Formula	Symmetry	Case	Theory	Remark	Result
trigonal Mo3Se4Te2	P3m1	-	GW (G₀W₀@r2SCAN)	-	computed direct band gap 1.152 eV
Ni3Zn	I4/mmm	-	r2SCAN meta-GGA	doubtful: it includes the strain energy of another functional's geometry	formation enthalpy -0.12 eV atom⁻¹
trigonal ReCl6 (rhenium hexachloride)	P-31m	-	BEEF-vdW	-	net spin moment 0.14 μ_B/atom
trigonal CaSn2Te3	P-3m1	+1% isotropic strain within the (0001) plane	DFT-LDA	-	average electron effective mass 0.15 m_0
HfFe4Pt	F-43m	spins parallel	PBEsol+SOC	-	computed bandgap energy 0.00 eV
orthorhombic Co2Pd2Cu3	Imm2	-	PET-OMat-S (machine-learned potential)	without LO-TO splitting	highest Γ-point phonon frequency 236 cm^-1
SrPb3Zr2S4Te4	Amm2	on the lattice of Ba3SrZr2S4Te4	DFT (PBEsol)	doubtful: the gap is so narrow that the bands may be inverted	direction-averaged hole mass mh (harmonic mean) 0.496 m_0
monoclinic Ru2Hf2C3	C2/m	under uniaxial strain of +0.75% in the [001] direction	SevenNet-l3i5 (machine-learned potential)	-	V/N 12.6 Å³ per atom